Computed values

## CsB2TaO6 (space group Pmn2_1, orthorhombic), Nb-on-Ta substitution (Nb(Ta)), 1 in 4
GGA-PBEsol results
substitutional energy: 0.7 eV

## Na2BiSbO4 (space group C2, monoclinic), F-on-O substitution (F(O)) (3-fold site), 1 in 16
HSE results
remark: doubtful: it includes the strain energy of another functional's geometry
substitutional energy: -0.4 eV

## ScHf2Cu9 (space group C2/m, monoclinic), Pd-on-Cu substitution (Pd(Cu)) (site 3 of 3), 1 in 27
GGA-PBEsol results
substitutional energy: -0.8 eV

## InGa3N3As (space group Cm), P substituting for N (next to 3 Ga and 1 In), 1 in 12
PET-OMat-S (machine-learned potential) results
substitutional energy: -0.3 eV

## VS (vanadium monosulfide) (space group P-6m2, hexagonal), Ti-on-vanadium substitution (Ti(V)), 1 in 18
optB86b-vdW results
remark: doubtful: it includes the strain energy of another functional's geometry
substitutional energy: -1.1 eV

## Sc10Ge4N3 (space group I4/mmm), F substituting for N (site 1 of 2), 1 in 6
GGA-PBEsol results
substitutional energy: 0.7 eV

## La3Ga3Al (space group P-1, triclinic), Gd-on-La substitution (Gd(La)) (next to 4 Al and 7 Ga), 1 in 12
GGA-PBEsol results
substitutional energy: 0.0 eV

## Cs2TiF6 (cesium hexafluorotitanate) (space group Fm-3m, cubic), Sb-on-Ti substitution (Sb(Ti)), 1 in 4
r²SCAN results
remark: doubtful
substitutional energy: 7.4 eV

## Ti4SnPN2 (space group P-6m2, hexagonal), Zr-on-Ti substitution (Zr(Ti)) (site 2 of 2), 1 in 16
HSE results
substitutional energy: 0.1 eV

## PdPtNi2Ge2 (space group P4mm, tetragonal), Si-on-Ge substitution (Si(Ge)) (next to 4 Ni, 1 Pd and 4 Pt), 1 in 8
r2SCAN+SOC results
substitutional energy: -0.8 eV

## WAlO4 (space group C2/m, monoclinic), Se-on-O substitution (Se(O)) (site 3 of 3), 1 in 24
r2SCAN+D3(BJ) results
remark: doubtful: it includes the strain energy of another functional's geometry
substitutional energy: 7.9 eV

## InNbO4 (indium niobate) (space group P2/c, monoclinic), La-on-Nb substitution (La(Nb)), 1 in 4
HSE results
remark: doubtful: it includes the strain energy of another functional's geometry
substitutional energy: 5.4 eV

## KTlTe2 (space group I4/mcm, tetragonal), Sb-on-Te substitution (Sb(Te)), 1 in 16
PBEsol+D3(BJ) results
remark: doubtful: it includes the strain energy of another functional's geometry
substitutional energy: 1.4 eV

## LaCuO2 (space group P6_3/mmc, hexagonal), Lu-on-La substitution (Lu(La)), 1 in 8
r²SCAN results
substitutional energy: 0.2 eV

## face-centered cubic nickel, W at a substitutional site (W(Ni)), 1 in 27
GGA-PBEsol results
remark: doubtful
substitutional energy: -0.4 eV

## Sn5Te7 (space group P-3m1, trigonal), Sb-on-Sn substitution (Sb(Sn)) (site 2 of 3), 1 in 15
DFT-LDA results
remark: doubtful: it includes the strain energy of another functional's geometry
substitutional energy: 0.3 eV